Simulation summary

Y-V co-doped m-ZrO$_{2}$ (P21/c), 3.12 cat% Y and 3.12 cat% V (no applied stress, one SQS realization with cell contents Zr$_{30}$YVO$_{64}$) was studied in PBEsol (remark: not checked against measurements), where its E − E_Pca2_1 equals -44.8 meV per formula unit.

Within PBEsol, antipolar orthorhombic (Pbca) ZrO2 with Y on 6.25% of the cation sites and W on 3.12% of the cation sites (stress-free, one quasi-random Zr29Y2WO64 cell) (remark: not checked against measurements) is found to have an E − E_Pca2_1 of -11.7 meV per formula unit.

Within PBEsol, Ba-doped monoclinic Hf$_{0.75}$Zr$_{0.25}$O$_{2}$ (P21/c) with Ba on 6.25% of cation sites and charge-compensating vacancies on 3.12% of O sites (no applied stress, one SQS realization with cell contents Hf$_{23}$Zr$_{7}$Ba$_{2}$O$_{62}$) (remark: not checked against measurements) is found to have an E − E_Pca2_1 of -29.5 meV per formula unit.